- (101) surface of α-cristobalite SiO2 with 4.9 Q³ silanols/nm², band of the O-H stretch of weakly hydrogen-bonded OH bonded to Si (one mode per cell) at the reacting site before the step O-SiMe3* + GaMe3 → O-GaMe2* + SiMe4 (earlier: SiMe3(NMe2) binds at O-H and loses NMe2 as HNMe2), 1.6 nm² per periodic cell: rev-vdW-DF2 average length of the bonds undergoing the stretching vibration 0.976 Å